Simulation summary

Formula & System & Method & Remark & Result \\
\hline
surface reaction CH$_3$CH* → CH$_3$C* + H* on the Al-terminated γ-TiAl(110) surface & - & r²SCAN+rVV10//rev-vdW-DF2 & not checked against measurements; the slab's lower magnetic state isn't used & reaction energy relative to isolated adsorbed species, without coadsorbate interactions -0.43 eV \\
the reaction CH3C(CH)(CH3)NH2* + O* → CH3C(C)(CH3)NH2* + OH* on Ru(0001) & - & r²SCAN+rVV10//rev-vdW-DF2 & not checked against measurements & reaction energy relative to isolated adsorbed species, without coadsorbate interactions 0.17 eV \\
the reaction Co(NO)* → Co* + NO* on Co(0001) & - & optB88-vdW//rev-vdW-DF2 & this method puts whole depositions too far uphill; a ligand is bound by another atom than usual & reaction energy relative to isolated adsorbed species, without coadsorbate interactions -0.06 eV \\
SiHOH* dissociation into OH* and SiH* on Mo(321) & - & rev-vdW-DF2 & not checked against measurements & reaction energy relative to isolated adsorbed species, without coadsorbate interactions -0.78 eV \\
H-transfer step from adsorbed CH$_3$CH to the Ir(211) surface, CH$_3$CH* → CH$_2$CH* + H* & - & rev-vdW-DF2 & not checked against measurements & reaction energy relative to isolated adsorbed species, without coadsorbate interactions -0.56 eV \\
CH$_2$CCHCCH* dissociation into CH$_2$CCHC* and CH* on the Al-terminated θ-CuAl$_2$(001) surface & - & rev-vdW-DF2 & not checked against measurements; the surface itself rearranges & reaction energy relative to isolated adsorbed species, without coadsorbate interactions -0.34 eV \\
dissociation of COH* into OH* and C* on Mo/N-terminated β-Mo$_2$N(001) & - & r²SCAN+rVV10//rev-vdW-DF2 & not checked against measurements & reaction energy relative to isolated adsorbed species, without coadsorbate interactions -1.50 eV \\
loss of one H atom from adsorbed CH$_3$CHCH$_3$ to the surface, forming CH$_3$CCH$_3$* and H*, on Si-terminated NiSi$_2$(111) & - & r²SCAN+rVV10//rev-vdW-DF2 & not checked against measurements & reaction energy relative to isolated adsorbed species, without coadsorbate interactions 1.12 eV \\
reaction C6H6* → cyclo[CCHCHCHCHCH]* + H* on Si-terminated tetragonal WSi2(112) & - & r²SCAN+rVV10//rev-vdW-DF2 & not checked against measurements & reaction energy relative to isolated adsorbed species, without coadsorbate interactions -0.38 eV \\
a-HfO$_2$ (6.7 OH/nm²) & reaction Hf(NEtMe)4 → HfC12H32N4(H)* (in which the surface's O-H bond parts, with what it took from the surface in brackets; Hf(NEtMe)4 = tetrakis(ethylmethylamido)hafnium) at a full inhibitor layer of butanethiol (bound by BuSH + OH* → C4H9S* + H2O; 3.3 per nm²), less one molecule per cell,, 1.19 nm² cell & optB88-vdW//r²SCAN+rVV10 & not checked against measurements; one patch of a glass that a learned potential made & adsorbed-product state energy with respect to the isolated reactants -1.99 eV \\
dissociation of adsorbed C$_2$H$_6$ into 2 adsorbed CH$_3$ on the Al-terminated Al$_3$Ti(110) surface & - & rev-vdW-DF2 & not checked against measurements & reaction energy relative to isolated adsorbed species, without coadsorbate interactions 0.53 eV \\
the reaction Ru(Cp)* + H* → Ru* + CpH* on Al-terminated RuAl(100) & - & rev-vdW-DF2 & this method puts whole depositions too far uphill & reaction energy relative to isolated adsorbed species, without coadsorbate interactions 1.43 eV \\
CH$_3$C(CH)OH* → CH$_3$C(C)OH* + H* on Ru/Si-terminated RuSi(110) with the CsCl structure & - & r²SCAN+rVV10//rev-vdW-DF2 & not checked against measurements & reaction energy relative to isolated adsorbed species, without coadsorbate interactions -0.07 eV \\
the reaction CHCHCHC* → CCHCHC* + H* on Al/Ni-terminated NiAl(110) & - & rev-vdW-DF2 & not checked against measurements & reaction energy relative to isolated adsorbed species, without coadsorbate interactions 0.29 eV \\
amorphous SiO2 with 4.1 OH per nm², carrying the product of O-H* + Mo(PhEt)2 → O-Mo(PhEt)(PhEt·H)* & reaction Mo(PhEt)(PhEt·H)* + H2 → MoH(PhEt)* + PhEt·H2, 1.45 nm² cell & HSE06-D3(BJ)//r²SCAN+rVV10 & not checked against measurements; one patch of a glass that a learned potential made; the precursor's own reaction is doubtful; the slab has a lower form & adsorbed-product state energy with respect to the isolated reactants 0.39 eV; reaction energy from the separated reactants to the separated products 1.60 eV; gaseous product desorption energy 1.21 eV \\
Al(CH$_3$CH(CH$_2$)CH$_3$)3I* → Al(CH$_3$CH(CH$_2$)CH$_3$)3* + I* on the Al/Sc-terminated Al$_3$Sc(111) surface & - & r²SCAN+rVV10//rev-vdW-DF2 & this method puts whole depositions too far uphill; an adsorbate has partly split & reaction energy relative to isolated adsorbed species, without coadsorbate interactions -0.44 eV \\
reaction MoHCp2* → MoH(Cp)* + (Cp)* on Si-terminated Mo3Si(110) & - & optB88-vdW//rev-vdW-DF2 & this method puts whole depositions too far uphill & reaction energy relative to isolated adsorbed species, without coadsorbate interactions -1.14 eV \\
clean W(110) surface & reaction Ru(tmm)(CO)3 → Ru(tmm)(CO)2* + CO* (Ru(tmm)(CO)3 = tricarbonyl(trimethylenemethane)ruthenium) at a full inhibitor layer of butanethiol (bound by BuSH → C4H9* + S* + ½ H2; 2.7 per nm²), less one molecule per cell,, 1.48 nm² cell & optB88-vdW//r²SCAN+rVV10 & not checked against measurements; the inhibitors move aside, over an unknown barrier & adsorbed-product state energy with respect to the isolated reactants -3.33 eV \\
GaAs(110), with one OH on each top Ga and one H on each top As & etch step *Ga + *AsH + HF(g) + HF(g) → *Ga-F + *AsH-H + HF(g) (HF splitting its H-F bond over Ga and AsH, with a second HF as the proton's relay), 1.35 nm² cell & ωB97M-V//r²SCAN+rVV10 & not checked against measurements; an adsorbed atom ends beneath the surface; the surface is metastable, as it has a lower form & reaction energy ΔE = E(separated products) − E(separated reactants), best site found -0.14 eV \\
amorphous MoO$_3$ surface bearing 4.1 OH groups per square nanometer, a model of the native oxide on Mo metal & reaction O-H* + Ru(EtCp)2 → O-Ru(EtCp)* + EtCpH (Ru(EtCp)2 = bis(ethylcyclopentadienyl)ruthenium), 1.46 nm² cell & rev-vdW-DF2//r²SCAN+rVV10 & not checked against measurements; one patch of a glass that a learned potential made & adsorbed-product state energy with respect to the isolated reactants -0.55 eV; reaction energy from the separated reactants to the separated products 0.59 eV; net reaction energy with reactants and products at infinite separation and the surface annealed 0.67 eV; gaseous product desorption energy 1.13 eV \\
reaction RhO(EtCp)* → Rh(EtCp)* + O* on Rh(111) & - & rev-vdW-DF2 & this method puts whole depositions too far uphill & reaction energy relative to isolated adsorbed species, without coadsorbate interactions -0.26 eV \\
Al(111) at a terrace loading of 3.6 F/nm² & etch step *AlF + *F → AlF2(g) (the Al is an adatom, and takes F from the terrace), 1.10 nm² cell & rev-vdW-DF2//r²SCAN+rVV10 & not checked against measurements & reaction energy with the adsorbed products as the final state -0.52 eV \\
the reaction SiH3SiH2* → SiH3* + SiH2* on Co/Si-terminated CoSi(100) & - & r²SCAN+rVV10//rev-vdW-DF2 & not checked against measurements; the slab's lower magnetic state isn't used & reaction energy relative to isolated adsorbed species, without coadsorbate interactions 0.17 eV \\
clean Cu(111) surface & reaction RuCp2 → Ru(C5H5)* + C5H5* (RuCp2 = bis(cyclopentadienyl)ruthenium), 0.88 nm² cell & RPBE//r²SCAN+rVV10 & not checked against measurements & adsorbed-product state energy with respect to the isolated reactants 1.84 eV \\